First-principles data

We ran PET-MAD-S 1.6 (machine-learned potential) on MgCd3Zn4Se8 (P3m1) and found that its elastic constant C44 is 17.20 GPa, its highest Γ-point phonon frequency of the simulation cell is 299.0 cm-1 and its mixing enthalpy with respect to P3m1 CdZnSe₂ and P3m1 MgZnSe₂ is 0.097 meV/atom. When TaMoN₂ (P3̄m1, no. 164) is calculated with PET-OMat-S (machine-learned potential), the elastic constant C44 is 269.0 GPa, the ν_VRH is 0.250, the isotropic aggregate VP is 7.129 km s⁻¹, the polycrystalline shear wave velocity is 4.118 km s⁻¹ and the θD^el is 622.2 K. When In3Ga2AlN6 (P3m1) is calculated with PET-OMat-S (machine-learned potential), the elastic constant C44 is 63.34 GPa, the ν_VRH is 0.275 and the empirical Vickers hardness estimate is 11.22 GPa. We ran MACE-MPA-0 (machine-learned potential) on Sn3Si4 (R3m) and found that its elastic constant C44 is 23.93 GPa.